First-principles data

With r²SCAN, we obtain for Y<sub>4</sub>CSe (C2/c) a formation energy per atom of -0.9 eV atom⁻¹.
With r²SCAN with spin–orbit coupling, we obtain for Hf2ON2 (P21/c) a valence-band spin splitting of 0.00 meV, a spin-splitting parameter α of the valence band of 0.00 eV Å, a conduction-band spin splitting of 0.00 meV and a conduction band spin splitting parameter α<sub>c</sub> of 0.00 eV Å.
Calculations on Sr2TmSbO6 (P21/c) with HSE06 (remark: 4f levels left out) yield a calculated E<sub>g</sub> (direct) of 5.76 eV, a calculated SOC-corrected band gap of 5.69 eV and a calculated smallest same-k valence-to-conduction gap with SOC of 5.76 eV.
With r²SCAN+U, we obtain for Li<sub>2</sub>Mn<sub>2</sub>OF<sub>6</sub> (P-1) an electron effective mass m<sub>n</sub>* (density of states) of 13 m_e, a conduction-band effective DOS at 300 K of 1.2e+21 cm^-3, an energy difference from the first conduction band to the next with the same spin of 0.26 eV, an opposite-spin CB edge relative to the overall CB minimum of 2.05 eV, a hole effective mass of 13 m_e and a density of states effective mass of holes of 8.4 m_e.
With r²SCAN, we obtain for Fe2Pd3Ag (P4/mmm) a magnetisation μ<sub>0M</sub> of 0.97 T and a spin polarization P at the Fermi energy of -66 %.
Calculations on CuPd<sub>5</sub>Se<sub>8</sub> (F-43m) with r²SCAN yield an ε′(633 nm) of -4.1 and an optical dielectric constant (imaginary part, 633 nm) of 20.
Calculations on NbW<sub>3</sub> (P4/mmm) with r²SCAN yield a volume per atom of 16 Å^3/atom.
Calculations on K<sub>2</sub>AgCaCl<sub>5</sub> (Cmc2<sub>1</sub>) with r²SCAN with spin–orbit coupling yield a valence-band spin splitting of 78 meV, a spin-splitting parameter α of the valence band of 0.49 eV Å and a conduction-band spin splitting of 0.00 meV.
Calculations on K<sub>3</sub>Ag<sub>3</sub>Nb<sub>2</sub>S<sub>8</sub> (C2/c) with r²SCAN+rVV10 yield a shortest Nb–S distance of 2.27 angstrom, a shortest Ag–S distance of 2.52 angstrom and a shortest K–S distance of 3.20 angstrom.
With r²SCAN, we obtain for TiRuPtZn (F-43m) a C<sub>abs</sub>/V of a small sphere in water (400–700 nm) of 7.8 μm²/μm³ and a C<sub>abs</sub>/V of a small sphere in water (700–1350 nm) of 3.4 μm²/μm³.
Calculations on Rb₂Pa₂USe₆ (C2/m, No. 12) with r²SCAN+rVV10 yield a volume per atom of 34 Å^3/atom.
Calculations on Pd<sub>4</sub>Pt<sub>15</sub>Ag (P4/mmm) with r²SCAN yield a C<sub>abs</sub>/V of a small sphere in water (400–700 nm) of 12 μm²/μm³ and a C<sub>abs</sub>/V of a small sphere in water (700–1350 nm) of 2.0 μm²/μm³.